DFT results

C1 N2 Zn1 in #122 by the study of doping limits (r2SCAN+rVV10, against HSE06's band edges) → n-type doping limit below the CBM 0.87 eV, p-type doping limit above the VBM 1.31 eV, larger of the n-type and p-type doping limits 1.31 eV
Ge1 Zr3 in #86 by DFT (LDA) → cell volume per atom 20 Å³/atom
Mg1 O3 Zr1(11-20) in #161 by DFT (r2SCAN) → ΔE_ads(NH3) at a metal/metalloid cation site -1.23 eV
Nb7 Ti1(116) in #139 by DFT-PBEsol → work function 4.2 eV